Computed values

r²SCAN ΔSCF on r²SCAN+rVV10 geometries gives a C atom (bonded to 3 H and N; one of 8 alike) of intact adsorbed Hf(NMe2)4 on bare cubic TaN(100), distorted (coverage 0.65 per nm²) (remark: its lab check passed, but had no case like this; the thin slab distorts; the surface is metastable, as it has a lower form; the slab is probably too thin, so it may be 0.4 eV off; the hole is probably overscreened in this small cell; a charge-transfer final state, so the main line may lie higher) a binding energy of the C 1s photoemission line (zero at the Fermi level, calibrated using one measured line) of 287.20 eV.
rev-vdW-DF2 predicts that AlH(CH3)/Al-terminated Al3Ti(110) with an Br precoverage of 8.6 nm⁻² (surface cell area 1.4 nm²) (remark: the surface itself rearranges; the layer rearranges into a lower form than its reference; an adsorbed state may be short-lived; the layer has a lower arrangement that the search missed; may include a further rebuilding of the surface) has a shortest H–Ti bond length between adsorbate and surface of 1.99 angstrom, an Al–C bond length in the adsorbate of 1.97 angstrom, a C–H bond length in the adsorbate of 1.10 angstrom and an Al–H bond length in the adsorbate of 1.89 angstrom.
HSE06 on r²SCAN geometries predicts that an O atom (bonded to 1 Ga and 3 Zn; 3.29 Å from the defect) at an O vacancy (charge +2; the missing O was bonded to 2 Ga and 2 Zn; nearest metals Zn at 2.1 Å, Ga at 2.2 Å, Ga at 2.5 Å, Zn at 2.6 Å and Zn at 3.1 Å) in amorphous Ga-Zn oxide (Ga:Zn = 1:2) (remark: such values missed their lab check; a learned potential made the glass; includes a lasting rearrangement of the glass) has a nuclear quadrupole coupling constant C_Q of ¹⁷O of 3.19 MHz.
HSE06 at r²SCAN's lattice gives the Ti–N complex (Ti(Hf)–N(i)) in m-HfO2 (C1 geometry, q = +2) an average distance between the defect N atom and 2 neighboring O atoms of 1.346 angstrom.
DFT (PBEsol) gives the band of the antisymmetric In-O stretch of OH bonded to In (one mode per cell) at the reacting site before the step In-O-H* + HfCl4 → In-O-HfCl3* + HCl (earlier: InMe3 binds at O-H and loses Me as CH4, then H2O replaces the grafted group's Me with OH, releasing CH4 (twice)) on α-cristobalite SiO2(101) with 4.9 single silanols per nm² (1.6 nm² cell) a mean bond distance of the stretching bonds of 2.016 angstrom.
HSE06 on r²SCAN geometries predicts that an O atom (bonded to 1 In and 3 Zn; 2.85 Å from the defect) at an O vacancy (charge +2; the missing O was bonded to 3 In and 1 Zn; nearest metals Zn at 2.4 Å, In at 2.4 Å, In at 2.5 Å, In at 2.7 Å and In at 2.9 Å) in amorphous In-Ga-Zn oxide (In:Ga:Zn = 1:3:6) (remark: such values missed their lab check; a learned potential made the glass; includes a lasting rearrangement of the glass) has a nuclear quadrupole coupling constant C_Q of ¹⁷O of -2.31 MHz.
RPBE on r²SCAN geometries gives a Zn-for-Al substitution (Zn(Al)) in Mo3Al (space group Pm-3n, No. 223) (remark: not checked against measurements) a heat of solution of zinc (references: bulk Zn and bulk Al) of 0.98 eV.
PBEsol on r²SCAN geometries gives vacancy-assisted Bi migration in Mo3Si (space group Pm-3n, No. 223) (replacing molybdenum, with a molybdenum-site vacancy as its partner) (remark: not checked against measurements) a solute–vacancy binding energy (positive = attractive) of 2.24 eV.
r²SCAN+rVV10 predicts that Si replacing one Ge atom in isolated 1L puckered GeS (remark: such values missed their lab check) has an E(+2/+1) - E_VBM of -1.08 eV, an E_CBM - E(+2/+1) of 3.06 eV, an ε(+2/+1) − E_vac of -6.42 eV, an E(+1/0) - E_VBM of -0.06 eV, an E_CBM - E(+1/0) of 2.04 eV and an ε(+1/0) − E_vac of -5.39 eV.
r²SCAN on r²SCAN+rVV10 geometries predicts that a surface Mo atom (bonded to 10 Mo, and to Cl and Si of the adsorbate; 0.1 Å above the adsorbate-free surface's top heavy atom; one of 3 alike) beside reacted SiMeCl3 (split into CH3Si (on Mo) and 3 × Cl (on Mo)) on adsorbate-free Mo (110) facet (adsorbate coverage of 0.89 per nm²) (remark: other products may be lower) has a ground-state Bader charge of Mo of 0.27 e, a q_Bader(Mo) with the core hole (hole charge included) of -0.18 e and a full span of initial-state Mo 3d5/2 XPS shifts within the set of like atoms (highest − lowest) of 0.15 eV.
HISS predicts that a normal As-As bond with 2 extra H atoms near the Al2O3/GaAs(001) interface with As termination (depth 1.0 Å in the GaAs, upper As-terminated (001) face against Al2O3, interface 1) (remark: one site in one model; one charge is only metastable; the passivant doesn't stay bonded at the defect; the defect moves or rebonds away from this site; its depth differs with its charge; the same calculation in HSE06 missed its lab check) has a +2/+1 trap level above the GaAs valence band edge of -1.80 eV.
HISS gives a Cd-for-Zr substitution (Cd(Zr)) in monoclinic ZrO2 (μ_tot(q = -1) = 1 μB, μ_tot(q = -2) = 0 μB) (remark: one charge is never the lowest (negative U); such values missed their lab check) an E_em^vert (e⁻ capture, initial q = -1) of 3.10 eV and a vertical excitation energy from the defect level to the CBM, initial charge state -2 of 5.79 eV.